First-principles data

HSE06 ΔSCF on r²SCAN+rVV10 geometries predicts that a surface Ti atom (bonded to 5 O, and to F of the adsorbate; 1.6 Å below the adsorbate-free surface's top heavy atom) beside intact adsorbed XeF2 on surface-hydroxylated anatase TiO<sub>2</sub>(001) (4.7 OH_t/nm²) (θ = 0.78 nm⁻²) (remark: its lab check passed, but had no case like this; the real surface's full reconstruction is left out; its calibration, in a metal, may not carry over; at best metastable, as a reacted form is lower; less sure for a transition metal in a compound) has an E<sub>B</sub>(Ti 2p3/2) (adsorbate-free surface E<sub>vac</sub> = 0, calibrated to one experimental line) of 463.70 eV.